First-principles data

| Compound | Symmetry | System | Functional | Remark | Result |
|---|---|---|---|---|---|
| monoclinic hafnium dioxide | #14 | Ag_i, charge +2, spin 1/2, about Ci symmetry, nucleus: O with 3 Hf at 2.03 to 2.14 Å, 4.74 Å from the atom with the most spin, mean of 2 alike | HSE06 | - | isotropic hyperfine interaction with the oxygen-17 nucleus -2.14 MHz; anisotropic ¹⁷O hyperfine coupling constant b (A∥ = a + 2b) -1.33 MHz; electric quadrupole interaction constant eQV_zz/h of O-17 0.73 MHz; asymmetry parameter of the electric-field-gradient (EFG) tensor 0.80; site spin magnetisation (Voronoi-cell integration) 0.008 electrons; N_p↑ − N_p↓ in the atom's PAW sphere 0.006 electrons |
| alpha-quartz silicon dioxide | #154 | F_O-Hf_Si associate, charge 0, spin 1/2, about C1 symmetry, nucleus: O with 2 Si at 1.62 Å, 1.62 Å from the atom with the most spin, the higher in isotropic coupling's size of 2 such | r²SCAN on HSE06 geometries | this charge is never the stable one; in a test radical the isotropic part was over 25% off the all-electron value | isotropic hyperfine interaction with the oxygen-17 nucleus -73.1 MHz; anisotropic ¹⁷O hyperfine coupling constant b (A∥ = a + 2b) -17.5 MHz |